Simulation summary

When ZrPb in P4/mmm is calculated with DFT (r2SCAN), the net spin moment is 0.00 μB/atom.
We ran r2SCAN+rVV10, averaged at 300 K on Pb2IBr2Cl in Pmc21, orthorhombic and found that its average hole effective mass is 1.38 m_0.
We ran r2SCAN+rVV10 on Zr(CN2)2 in C2/m, monoclinic and found that its low-frequency dielectric constant is 17.8.
We ran r2SCAN+rVV10 on ordered CaBr0.5Cl1.5 in P21, monoclinic and found that its formation enthalpy is -2.66 eV atom⁻¹.
When SbBO3 in P21/c, monoclinic is calculated with DFT (r2SCAN), the density is 4.26 g/cm^3 and the atomization energy per atom is 5.39 eV atom⁻¹.
When LaCdI5 in C2/m, monoclinic is calculated with derived from a calculation of effective masses (r2SCAN on HSE06+D3's structure, without spin-orbit coupling), the r2SCAN electron effective mass along the lightest in-plane direction is 0.76 m_0 and the in-plane electron effective mass anisotropy m*_max/m*_min (r2SCAN) is 7.5.
When Mo2SBr2 in Cmcm, orthorhombic is calculated with G0W0 from r2SCAN (with r2SCAN's spin-orbit coupling added), the theoretical direct bandgap E_g,dir (G0W0 with SOC) is 1.77 eV and the theoretical G₀W₀+SOC gap difference E_g(direct) − E_g(fundamental) is 0.00 eV.
We ran r2SCAN+rVV10 on TlSr2BiS4 in P2/c, monoclinic and found that its volume per atom is 27.0 Å3/atom.